gaseous SeCl(OSiMe3), name: chloro(trimethylsiloxo)selenium; ωB97M-V//ωB97X-D3(BJ); Se 4p weight in the excess-electron MO of the relaxed anion 81 %; Cl 3p weight in the excess-electron MO of the relaxed anion 10 %; O 2p weight in the excess-electron MO of the relaxed anion 7 %; r.m.s. radius of the attached electron's orbital in the geometry-optimised anion 1.7 Å